DFT results

Task: estimate the r2SCAN result for CdZnHfSc (P4mm, no. 99).
Answer: electrical resistivity at 300 K 46.5 micro-ohm cm

Task: estimate the WC result for Al3InSc2N6 (P-3m1, no. 164) (+1.6% (0001) biaxial strain, out-of-plane dimension fixed).
Answer: calculated min. direct gap 1.962 eV

Task: estimate the HSE06 result for Ag2MgSiS4 (I-42m, no. 121) (pressurized to 1 GPa).
Answer: calculated VBM–CBM gap 2.72 eV

Task: estimate the HSE06 result for Au2SrBa4S7O (Cm, no. 8).
Answer: lattice parameter a 12.76 Å, lattice constant b 9.644 Å, c 8.111 Å, density 5.310 g/cm^3, mean NN distance 2.500 Å and lattice parameter β (conventional cell) 127.2 deg

Task: estimate the SevenNet-0 (machine-learned potential) result for MgCdMn4Te6 (P3m1) (remark: not the ground state).
Answer: compression modulus 36 GPa

Q: What does r2SCANh give for CdCsSb (P6_3/mmc, no. 194)?
A: The calculated VBM–CBM gap is 0.86 eV.

Task: estimate the BLYP result for MgBa2Te2Cl2 (I4/mmm, no. 139).
Answer: orientationally averaged effective hole mass (harmonic average) 0.522 m₀, c11 40.65 GPa, c12 12.39 GPa, c13 16.70 GPa and c33 36.07 GPa

Task: estimate the HSE06 result for GaCdSbS (R3m, no. 160) ((11-20)-plane biaxial strain: -2.4%).
Answer: V/N 26.4 Å^3/atom

Q: What does PBEsol give for AlNiFeTi (F-43m, no. 216)?
A: The Debye temperature ΘD from the average sound velocity is 478.0 K.

Task: estimate the N12 result for In2Ga2AsP3 (Pmm2).
Answer: calculated min. direct gap 0.843 eV

Q: What does GW (G0W0@HSE06) give for BiCo2Zr2Sb (P-4m2, no. 115) (superlattice with 1/1 periodicity)?
A: The calculated VBM–CBM gap is 1.21 eV.

Q: What does SG4 give for CdZnCa2Si2 (C2/m, no. 12)?
A: The V/N is 21.4 Å^3/atom.

Q: What does r2SCAN give for Cs2GeF2Cl4 (I4/mmm, no. 139)?
A: The electron effective mass m* is 0.77 m₀.

Q: What does Stillinger-Weber (force field) give for HgZn2S2Se (Imm2)?
A: The lowest q = 0 optical phonon frequency ν_opt (minus sign if imaginary) is 64.41 cm^-1.

Q: What does HSE06 give for L12 Pt3Hf ((001)-plane biaxial strain: -1.5%)?
A: The N(E) within ~0.2 eV of EF is 0.047 states/eV per atom, the strain energy Es is 8.697 meV per atom and the direction-averaged in-plane stress σip (positive for tension) is -6.066 GPa.

Task: estimate the r2SCAN result for AgRb3I4 (Cmmm, no. 65).
Answer: ΔHf -1.42 eV per atom